| Crystal | System | Functional | Remark | Result |
|---|---|---|---|---|
| Ru at the coincidence interface of Mo(110) with Ru(0001) | one impurity atom per 1.05 nm², near-coincidence match of 15:16 surface cells, in-plane rotation 24.7°, misfit accommodated by straining the ruthenium 3% and 0.9% | GGA-PBEsol | not checked against measurements; an idealized interface, with no sites tried inside the Ru | solute binding energy at the most stable site relative to a substitutional site in bulk Mo, negative if bound -0.40 eV |
| Zr at the coincidence interface of Mo(110) with bcc Ta(110) | one solute atom per 0.63 nm², matched at 9:8 surface cells, rotated by 19.5°, Ta strained by 1.1% and 1.1% | RPBE | not checked against measurements; an idealized interface, with no sites tried inside the Ta; an atom of the conductor has entered the other material | solute binding energy at the most stable site relative to a substitutional site in bulk Mo, negative if bound 0.14 eV |
| Cr at the coincidence-site interface joining Mo(001) to TiN(001) | Γ = 1/0.79 atoms/nm², 8:9 interface supercell, twisted by 45°, TiN lattice strained -0.7% and -0.7% | RPBE | not checked against measurements; an idealized interface, with no sites tried inside the TiN | solute binding energy at the most stable site relative to a substitutional site in bulk Mo, negative if bound -0.77 eV |
| bcc Mo Σ19 (116)[1-10] symmetric tilt grain boundary containing Mg | Mo-site substitution at the loosest site, GB area per solute 0.61 nm² | r²SCAN | this method missed its lab check | dopant or impurity segregation energy, bulk Mo substitutional site as zero (negative if trapped) -0.99 eV |